Ni4PSe2 (P-3m1, no. 164) by r2SCAN+rVV10 -> calculated density 6.58 g cm⁻³, cohesive energy (E_coh) 4.50 eV per atom